According to r²SCAN, P substituting for Mo at the coincidence interface of tetragonal MoSi2(110) with Ta-terminated WC-type TaN(0001) (one solute atom per 0.71 nm², with TaN strained 2.8% and 2.5% to fit a 4:9 surface-cell match at 0.1° rotation) (remark: not checked against measurements; an idealized interface, with no sites tried inside the TaN) has an impurity segregation energy at the most favourable site with respect to a substitutional lattice site in bulk MoSi2 (negative = exothermic) of -4.00 eV.
At the r²SCAN level, Cu substituting for Mo at the (112)[1-10] symmetric tilt grain boundary in C11b MoSi2 (one solute atom per 0.82 nm²) (remark: not checked against measurements) shows an impurity segregation energy at the most favourable site with respect to a substitutional lattice site in bulk MoSi2 (negative = exothermic) of -0.65 eV.
At the r²SCAN level, Si substituting for Mo at the coincidence interface of tetragonal MoSi2(110) with TiN(001) (substituting on the most open Mo site, one antisite atom per 1.06 nm², matched at 6:12 surface cells, rotated by 1.7°, TiN strained by 2.7% and -3.8%) (remark: not checked against measurements; an idealized interface, with no sites tried inside the TiN) shows an energy of the segregated solute minus that of the solute on a substitutional site in bulk MoSi2 of -3.78 eV.
According to r²SCAN, S substituting for Si at the coincidence interface of tetragonal MoSi2(110) with bcc Ta(110) (replacing silicon 1.2 Å away from the interface, one solute atom every 1.06 nm², tantalum strained 1.4% and -3.1% to fit a 3:7 ratio of surface cells at 24.7° rotation) (remark: not checked against measurements; an idealized interface, with no sites tried inside the Ta) has an energy of the segregated solute minus that of the solute on a substitutional site in bulk MoSi2 of -1.22 eV.
At the r²SCAN level, S substituting for Si at the coincidence interface of tetragonal MoSi2(110) with Ru(0001) (substituting on the most compressed Si site, one solute atom per 1.24 nm², matched at 7:19 surface cells, rotated by 4.2°, Ru strained by 1.6% and 1.3%) (remark: not checked against measurements; an idealized interface, with no sites tried inside the Ru) shows an energy of the segregated solute minus that of the solute on a substitutional site in bulk MoSi2 of -0.38 eV.
According to r²SCAN, P substituting for Si at the coincidence interface of tetragonal MoSi2(110) with Si-terminated 3C-SiC(111) (substituting on the most compressed Si site, one solute atom per 0.71 nm², matched at 4:9 surface cells, rotated by 0.1°, SiC strained by -2% and -2.3%) (remark: not checked against measurements; an idealized interface, with no sites tried inside the SiC) has an energy of the segregated solute minus that of the solute on a substitutional site in bulk MoSi2 of -0.51 eV.
According to r²SCAN, Mo substituting for Si at the coincidence interface of tetragonal MoSi2(110) with β-Si3N4(0001) (Si replaced by an antisite 1.0 Å from the interface, coverage one antisite per 0.53 nm², 3 and 1 surface cells matched, relative rotation 29.9°, Si3N4 strained 3.1% and 2.8%) (remark: not checked against measurements; an idealized interface, with no sites tried inside the Si3N4) has an energy of the segregated solute minus that of the solute on a substitutional site in bulk MoSi2 of -3.28 eV.
According to r²SCAN, S substituting for Si at the metastable form of the coincidence interface of tetragonal MoSi2(110) with O-terminated α-quartz SiO2(0001) (substitutional at the most loosely packed Si site, 1.59 nm² per solute, 9:7 supercell matching, rotation 19°, in-plane strain in SiO2 of 4.4% and 4%) (remark: not checked against measurements; an idealized interface, with no sites tried inside the SiO2; the partner has distorted; the clean interface may be only metastable; the host has moments that may be an artifact) has an energy of the segregated solute minus that of the solute on a substitutional site in bulk MoSi2 of -2.64 eV.